DFT results

Crystal & Space group & Case & Functional & Remark & Result \\
\hline
monoclinic HfO$_{4}$Zr & #7 & complex of a La-for-Hf substitution and an Y-for-Zr substitution, long-range-ordered alloy & hybrid DFT (HSE06) & shallow levels aren't counted & most negative thermodynamically stable charge state -2 e \\
hexagonal La$_{2}$O$_{3}$ & #164 & complex of a Sr-for-La substitution and an interstitial H atom & PBE0 & the host may rearrange around Sr_La–H_i(+1) & (0/1+) donor level above the valence band 0.97 eV \\
monoclinic Ag$_{2}$S$_{3}$Te & #9 & self-trapped hole polaron & DFT (r2SCAN) & no self-trapped carrier was found & polaron stabilization energy 0.00 eV \\
CdTe & - & complex of a Te-site vacancy and a Te-site vacancy & hybrid DFT (HSE06) & - & association energy for Fermi energy at the valence band edge (positive = bound) -1.11 eV; association energy for Fermi energy at mid-gap (positive = bound) -0.33 eV; association energy for Fermi energy at the conduction band edge (positive = bound) 0.48 eV; association energy for neutral pair from neutral constituents (positive = bound) 0.48 eV \\